Simulation summary

We ran hybrid DFT (HSE06) on MoIrAu (P21/m) (remark: without LO-TO splitting) and found that its ω<sub>max</sub>(Γ) is 213 cm^-1. When KMgAsO4 (I-4) is calculated with DFT (PBEsol) (remark: without LO-TO splitting), the ω<sub>max</sub>(Γ) is 860 cm^-1. We ran PET-OMat-S (machine-learned potential) on ordered In<sub>0.5</sub>Sc<sub>0.5</sub>N (P-3m1) (remark: without LO-TO splitting) and found that its ω<sub>max</sub>(Γ) is 542 cm^-1. We ran DFT (PBEsol) on Sr2Rh2GeSi (P4mm) (remark: without LO-TO splitting) and found that its ω<sub>max</sub>(Γ) is 353 cm^-1. When TlZn<sub>2</sub>I<sub>5</sub> (C2) is calculated with SevenNet-l3i5 (machine-learned potential) (remark: without LO-TO splitting), the ω<sub>max</sub>(Γ) is 187 cm^-1. We ran SevenNet-l3i5 (machine-learned potential) on NbWAl<sub>2</sub>Rh<sub>2</sub> (Imm2) (remark: without LO-TO splitting) and found that its ω<sub>max</sub>(Γ) is 519 cm^-1. We ran PET-OMat-S (machine-learned potential) on CsKCa<sub>2</sub>Bi<sub>2</sub> (P4mm) (remark: without LO-TO splitting) and found that its ω<sub>max</sub>(Γ) is 173 cm^-1. When HgZr<sub>2</sub>Mo (P4/mmm) is calculated with PET-OMat-S (machine-learned potential) (remark: without LO-TO splitting), the ω<sub>max</sub>(Γ) is 204 cm^-1.